DFT results

* Ge(100)-2×1 surface saturated with H–Ge–Ge–OH dimers, all oriented the same way within a row, surface Ge atom (bonded to O and Ge, and to 2 O of the adsorbate; 1.2 Å below the adsorbate-free surface's top heavy atom) beside reacted O3 (split into O (on Ge) and O2 (on Ge)), coverage 0.78 per nm²: r²SCAN+rVV10 (remark: other products may be lower) Ge-O bond distance 1.79 Å, r(Ge-Ge) 2.39 Å, shortest Ge–O bond length to the adsorbate 1.75 Å, d_max(Ge–O_ads) 1.81 Å